According to DFT (PBEsol), CaSnSeO₆ [P312] has a cell volume per atom of 12.7 Å^3/atom.
At the MACE-MPA-0+D3(BJ) (machine-learned potential) level, Al2SeSBr2 [P-1] shows a cell volume per atom of 27.5 Å^3/atom.
According to r2SCAN meta-GGA, Hg₆S₅Se [P3m1] has a cell volume per atom of 26.6 Å^3/atom.
According to r²SCAN+D3(BJ), Ti₃InN [Cmmm] has a cell volume per atom of 15.0 Å^3/atom.